DFT results

crystal  functional  remark  hopping barrier on the upper terrace [eV]  hopping barrier along the step's foot [eV]  barrier for descending the step by a hop, from its upper edge [eV]  barrier for descending the step by exchange, from its upper edge [eV]
a single Rh adatom at a B step (with a triangular microfacet) of Ir(111)  r2SCAN+rVV10  this method missed its lab check on barriers; the program warned about an electronic state  0.238  0.735  0.486  0.796